Relaxed structures from a DFT study of Ca on Ga's site next to interstitial H in GaN (P63mc)

They can include metastable forms, forms that only their symmetry keeps from distorting, and reference structures, such as a clean host or a free molecule. Many lattices were held, and may come from another functional. Learned potentials proposed many of the starting structures, and made any amorphous part.

A supercell with the defect (1 Ca, 77 Ga, 1 H and 78 N atoms), relaxed in r2SCAN:
157
Lattice="11.1438 -2.7574 5.1846 -1.592 -8.2721 10.3692 6.3679 -5.5148 -10.3692" pbc="T T T"
N 7.96 -6.433 -8.418
Ga 6.37 -7.357 -7.778
N 6.36 -7.358 -5.827
N 9.515 -7.401 -5.827
N 12.714 -7.355 -5.828
N 4.761 -4.6 -5.82
Ga 6.371 -9.194 -5.194
Ga 11.082 -6.457 -5.188
Ga 4.777 -6.435 -5.183
Ga 7.951 -6.435 -5.192
N 6.382 -9.186 -3.241
N 9.555 -9.196 -3.231
N 12.733 -9.188 -3.232
N 15.923 -9.193 -3.235
N 4.779 -6.432 -3.23
N 7.958 -6.433 -3.237
N 11.134 -6.439 -3.233
N 3.186 -3.676 -3.224
N 6.363 -3.677 -3.231
Ga 4.804 -10.1 -2.607
Ga 7.967 -10.112 -2.597
Ga 11.144 -10.11 -2.589
Ga 14.329 -10.105 -2.6
Ga 9.545 -7.354 -2.595
Ga 12.715 -7.351 -2.583
Ga 15.924 -7.361 -2.58
Ga 6.372 -7.349 -2.596
Ga 4.776 -4.592 -2.59
Ga 7.958 -4.594 -2.596
N 7.978 -10.111 -0.65
N 14.331 -10.102 -0.652
N 6.376 -12.874 -0.648
N 4.834 -10.11 -0.639
N 11.151 -10.107 -0.633
N 6.369 -7.351 -0.641
N 9.546 -7.351 -0.644
N 3.183 -7.336 -0.641
N 12.729 -7.347 -0.638
N 4.782 -4.589 -0.638
N 7.957 -4.596 -0.641
N 11.128 -4.611 -0.615
N 3.194 -1.823 -0.648
Ga 4.804 -11.963 0.011
Ga 7.959 -11.945 -0.012
Ga 11.137 -11.938 0.011
Ga 14.346 -11.938 -0.033
Ga 6.412 -9.186 0.005
Ga 9.555 -9.184 -0.007
Ga 12.745 -9.183 -0.009
Ga 4.786 -6.417 0.002
Ga 7.96 -6.43 0
Ga 11.135 -6.44 0.011
Ga 14.322 -6.44 0.014
Ga 3.199 -3.652 0.001
Ga 6.373 -3.677 0
Ga 9.55 -3.685 -0.001
Ga 1.601 -0.922 -0.001
Ga 3.32 -9.119 0.057
N 9.55 -14.726 1.93
N 7.935 -11.938 1.928
N 14.355 -11.936 1.92
N 9.532 -9.177 1.932
N 12.755 -9.18 1.931
N 4.768 -11.947 1.956
N 11.125 -11.937 2
N 3.187 -9.188 1.973
N 6.369 -9.189 1.955
N 1.591 -6.431 1.957
N 4.773 -6.436 1.954
N 7.953 -6.431 1.952
N 11.142 -6.445 1.961
N 3.183 -3.679 1.952
N 6.365 -3.68 1.954
N 9.549 -3.692 1.953
Ga 12.747 -12.873 2.419
Ga 6.363 -12.868 2.599
Ga 9.491 -12.896 2.581
Ga 4.787 -10.112 2.608
Ga 7.964 -10.111 2.596
Ga 14.328 -10.104 2.583
Ga 11.139 -10.042 2.582
Ga 6.367 -7.352 2.595
Ga 3.176 -7.339 2.607
Ga 9.543 -7.347 2.602
Ga 12.741 -7.349 2.6
Ga 1.59 -4.596 2.593
Ga 4.771 -4.596 2.591
Ga 7.953 -4.599 2.596
Ga 11.151 -4.603 2.587
Ga 3.18 -1.844 2.594
Ga 6.361 -1.84 2.58
H 13.985 -13.589 4.049
N 13.148 -13.104 4.372
N 14.357 -15.67 4.545
N 9.357 -12.982 4.471
N 6.317 -12.869 4.545
N 7.961 -10.111 4.547
N 11.151 -9.887 4.473
N 6.361 -7.353 4.548
N 12.766 -7.307 4.546
N 1.585 -4.611 4.545
N 4.769 -4.606 4.544
N 7.95 -4.584 4.549
N 11.16 -4.605 4.54
N 1.613 -10.121 4.585
N 4.778 -10.107 4.554
N 3.179 -7.353 4.555
N 9.527 -7.311 4.55
Ca 11.268 -12.023 5.068
Ga 12.738 -14.86 5.238
Ga 7.927 -11.965 5.177
Ga 4.754 -11.949 5.189
Ga 3.191 -9.188 5.201
Ga 6.376 -9.191 5.189
Ga 9.552 -9.161 5.177
Ga 12.732 -9.134 5.186
Ga 1.585 -6.44 5.195
Ga 4.772 -6.441 5.189
Ga 7.944 -6.422 5.19
Ga 11.148 -6.439 5.179
Ga 3.171 -3.701 5.186
Ga 6.349 -3.689 5.186
Ga 9.572 -3.715 5.184
N 7.954 -11.952 7.136
N 3.19 -9.185 7.149
N 6.371 -9.189 7.143
N 9.553 -9.189 7.136
N 1.594 -6.436 7.147
N 4.778 -6.433 7.143
N 7.954 -6.431 7.144
N 11.145 -6.434 7.134
N 12.73 -14.711 7.155
N 11.151 -11.956 7.31
Ga 9.551 -12.867 7.793
Ga 12.733 -12.866 7.827
Ga 1.592 -10.106 7.77
Ga 4.778 -10.113 7.771
Ga 7.968 -10.116 7.766
Ga 11.14 -10.117 7.797
Ga -0.002 -7.36 7.768
Ga 6.366 -7.352 7.783
Ga 9.554 -7.356 7.766
Ga 3.188 -7.349 7.784
N 4.777 -10.116 9.719
N 7.969 -10.119 9.723
N 6.366 -7.351 9.747
N 9.557 -7.356 9.721
N 3.192 -7.347 9.739
N 11.139 -10.099 9.758
Ga 11.139 -11.954 10.349
Ga 6.373 -9.212 10.336
Ga 3.191 -9.192 10.358
Ga 9.549 -9.19 10.372
N 11.142 -11.951 12.314
N 6.37 -9.219 12.289
N 9.544 -9.187 12.331
Ga 7.963 -10.139 12.947
